Simulation summary

## Nd₄S₃Br₆ (C2/c), T/K = 300
r2SCAN+rVV10 results
lattice thermal conductivity within one 100 nm grain (a): 0.48 W/(m K)
lattice thermal conductivity within one 100 nm grain (b): 0.50 W/(m K)
lattice thermal conductivity within one 100 nm grain (c): 0.79 W/(m K)

## PtTiO₄ (I4₁md), T/K = 600
r²SCAN results
lattice thermal conductivity within one 100 nm grain (a): 5.0 W/(m K)
lattice thermal conductivity within one 100 nm grain (b): 5.0 W/(m K)
lattice thermal conductivity within one 100 nm grain (c): 5.1 W/(m K)

## BaGaGeH (P3m1), T/K = 300
r²SCAN results
lattice thermal conductivity within one 100 nm grain (a): 5.7 W/(m K)
lattice thermal conductivity within one 100 nm grain (b): 5.7 W/(m K)
lattice thermal conductivity within one 100 nm grain (c): 3.8 W/(m K)

## FeV₂O₆ (C2/m), T/K = 600
r2SCAN+U results
lattice thermal conductivity within one 100 nm grain (a): 2.1 W/(m K)
lattice thermal conductivity within one 100 nm grain (b): 3.9 W/(m K)
lattice thermal conductivity within one 100 nm grain (c): 2.0 W/(m K)